[r2SCAN] triclinic Zn₈Mg₃TlTe₁₂(100) in P1: surface energy = 0.3 J/m²
[r2SCAN+U] rosiaite-type NiSb2O6 in P-31m: density = 6.42 g/cm³, energy above competing phases = 98 meV/atom